First-principles data

Within PBEsol, Al<sub>6</sub>Co<sub>2</sub>IrRh<sub>2</sub>Ru (Fmm2, orthorhombic) is found to have a longitudinal speed of sound in a polycrystal of 6.697 km/s, a transverse speed of sound in a polycrystal of 3.870 km/s and an elastic Debye temperature of 550.1 K.
Within PET-OMAD-S (machine-learned potential), GeLiRhTi (F-43m, cubic) (on the lattice of LiHfRhGe) is found to have a longitudinal speed of sound in a polycrystal of 5.005 km/s, a transverse speed of sound in a polycrystal of 2.702 km/s and an elastic Debye temperature of 366.7 K.